Calculated properties

PtTl₂Bi₂ [P4bm] by r²SCAN+rVV10 => ΔEf -0.10 eV per atom